UNBr (space group I4/mmm); r2SCAN+rVV10 (remark: the magnetic order is undecided); largest atomic moment 1.61 μB; magnetisation 0.33 T; size of the spin polarisation at Fermi level 100 %; lead of parallel spins over the best other order 0.0 meV per magnetic atom
NaRuO3 (space group Fd-3m); r²SCAN; largest atomic moment 1.41 μB; magnetisation 0.00 T; lead of parallel spins over the best other order -115.4 meV per magnetic atom
C4GdW3 (space group R3m, no. 160); r²SCAN; computed band gap 0.00 eV
ScFe2H4 (space group I41/a); r²SCAN; largest atomic moment 2.52 μB; magnetisation 1.16 T; size of the spin polarisation at Fermi level 40 %; lead of parallel spins over the best other order 161 meV per magnetic atom
Cl6SiTl2 (space group P-3m1, no. 164); a fit to the RPA's screening (on r2SCAN's bands); inverse range of the screening 1.27 Å⁻¹
Lu2PaS4 (space group P2/m, no. 10); r²SCAN; shear modulus 48 GPa; Young's modulus 117 GPa
Li4MgTe3 (space group P-43m); r2SCAN+rVV10; volume 28.4 Å³/atom
cryolite-type Cl6GdNa3 (space group P21/c, no. 14); GGA-PBE; density 2.73 g/cm³; energy above competing phases 8 meV/atom; cohesive energy 3.59 eV/atom